Simulation summary

At the rSCAN level, BaIr2B2 (space group I4/mmm) (remark: doubtful: it includes the strain energy of another functional's geometry) shows a ΔHf of -0.56 eV per atom. According to PBEsol+D3, In6GaBi (space group P4/mmm) (remark: doubtful: it includes the strain energy of another functional's geometry) has a ΔHf of 0.02 eV per atom.